First-principles data

Calculations on Se on the O site (Se_O) in InGaZnO4 (P2/m) (cation-ordered model, O sublattice site surrounded by 1 Ga + 3 In at 2.15 Å on average, spin moment 0 μB at charge +6 and 1 μB at charge +5, higher-energy local minimum at charge +6) with DFT-r2SCAN (remark: it has rearranged away from the named sites; the same atoms are lower as another defect; one charge is never the lowest (negative U); an unsure charge correction; one charge would lose its carrier to a band; this method missed its lab check) yield a (+5/+6) transition level above the valence band of -0.30 eV and a (+5/+6) transition level below the conduction band of 2.09 eV.
Calculations on a free-standing (001) film of 8 cation layers cut from polar orthorhombic (Pca21) ZrO2 (polar axis c, with 2 H2O taken up on each face per 27 Å² cell, faces named by its polarization as cut) with r2SCAN+rVV10 (remark: not checked against measurements; the film left that phase as it relaxed, and what it became depends on the search) yield an excess normal force per unit width per face along the 5.06 Å cell edge (positive in tension) of -9.43 N/m, an excess stress per surface transverse to the 5.06 Å cell edge (positive values tensile) of -9.05 N/m and a magnitude of the excess stress σ_xy per face (x along the 5.06 Å cell edge) of 0.03 N/m.
Calculations on Mn dissolved in Ta2N (P-31m) (chemical potentials bounded by the elemental phases or spontaneous vacancy formation, competing compounds not considered) with optB86b-vdW on r2SCAN geometries (remark: not checked against measurements) yield a Ta-rich equilibrium activation enthalpy of interstitial diffusion, with its most stable site as the zero of energy of 4.34 eV and a N-rich equilibrium activation enthalpy of interstitial diffusion, with its most stable site as the zero of energy of 5.89 eV.
Calculations on Li on the Al site (Li_Al) in wurtzite AlN (P6_3mc) (charge -2, atom: Al with 4 N at 1.81 to 1.91 Å, 3.1 Å from the defect) with r2SCAN ΔSCF (remark: such values missed their lab check, which had only other elements) yield an Al 2p core-electron binding energy shift (ΔCEBE) relative to the pristine lattice of -1.22 eV, an initial-state Al 2p binding-energy shift with respect to the pristine crystal of -1.21 eV and a screening contribution to the Al 2p binding-energy shift with respect to the pristine crystal of -0.01 eV.
Calculations on Pd5InSe (P4/mmm) (geometry optimized at the r²SCAN level) with LAK + Boltzmann transport with a constant relaxation time (remark: the same calculation in r2SCAN missed its lab check on Hall coefficients for a constant mean free path) yield a low-field Hall coefficient R_0 for H ∥ a at T = 295 K of -4.05 ×10⁻¹⁰ m³/C, a 295 K low-field ordinary Hall coefficient (B along c, electrons negative, holes positive) of -1.02 ×10⁻¹⁰ m³/C and a directionally averaged low-field Hall coefficient R_0 at T = 295 K of -3.04 ×10⁻¹⁰ m³/C.
Calculations on a gain peak (mostly the symmetric stretch of H bonded to B and Si) in the infrared difference spectrum (after less before, reacting groups only, field normal to the surface, 20 cm-1 line width) of the step B2H6(g) → BH3* + BH3(g) (at the two atoms of one dimer (bare Si and bare Ge)) on otherwise H-terminated Si(001)-2×1 (cell area 2.4 nm²) with r2SCAN+rVV10 (remark: the product may have lower forms) yield an ω_harm of 1719 cm-1.
Calculations on the electron-induced heterolytic cleavage GeI2 → GeI⁺ + I⁻ in the gas phase with r2SCAN-D4//ωB97X-D3(BJ) (remark: not checked against measurements) yield a thermochemical onset at 0 K of 7.02 eV.
Calculations on pseudomorphic niobium on aluminum (100) with rev-vdW-DF2 (remark: the same calculation in r2SCAN+rVV10 missed its lab check on wetting) yield a ΔE_f (ML 1) per atom vs. unstrained bulk metal, negative for wetting of 0.60 eV, an energy cost per atom of growing monolayer 2 from strain-free bulk metal of 0.10 eV, an energy cost per atom of growing monolayer 3 from strain-free bulk metal of 0.16 eV, a first-monolayer wetting energy per unit area relative to the bulk metal (negative = wetting) of 1.17 J/m² and an energy cost per atom of placing the first monolayer in the second layer, with the substrate's top layer above it of -0.92 eV.
With one-shot HSE06 on r2SCAN+rVV10 orbitals and geometries, we obtain for an unsupported (110) slab of rutile SnO2 (space group P42/mnm) containing 3 cation layers (zero adsorbate coverage) (remark: this method missed its lab check; the k-mesh can miss a band edge) a depth of the bulk valence band maximum below the average of the two surface vacuum levels of 9.06 eV.
With ωB97M-V//r2SCAN+rVV10, we obtain for the reaction O-H* + O-SiH3* → (O)2SiH2* + H2 (later ligand exchange; following O-H* + SiH3(NiPr2) → O-SiH3* + HNiPr2; the grafted Si is bonded to one O of the surface) on hydroxyl-covered α-Al2O3(0001) surface bearing 15.3 bridging OH groups nm⁻² (1.37 nm² surface cell) (remark: not checked against measurements) a ΔE to the non-interacting products (reaction energy) of -0.26 eV, a pre-desorption reaction energy (to adsorbed products) of -0.35 eV and a desorption energy of the volatile product of 0.09 eV.
Calculations on the breaking of the Si-O bond in Si(CH3)3-OSi(CH3)3 with OH⁻ as the aqueous etching species (3 extra explicit H2O, [etchant] = 1 M, associative pathway) with ωB97M-V/C-PCM//B3LYP-D4 (remark: this method missed its lab check) yield a Gibbs free energy of the reactant complex relative to the separated reactants at 25 °C of 38.1 kJ/mol, a first transition-state free energy referenced to the reactants at infinite separation (silicon–oxygen bond formation, 25 °C) of 87.4 kJ/mol, a ΔG_IM relative to the sum of the isolated reactants (adduct intermediate, T = 25 °C) of 79.8 kJ/mol, a ΔG of TS2 vs. separated reactants (Si–O cleavage, 25 °C) of 91.2 kJ/mol and a Gibbs energy ΔG of the post-reactive complex relative to the reactants at infinite separation (25 °C) of 22.7 kJ/mol.
Calculations on gaseous SiH2⁻ (doublet, anion of: silylene) with ωB97X-D3(BJ) yield a distance from central Si to ligand H of 1.546 Å and a ∠H–Si–H of 93 deg.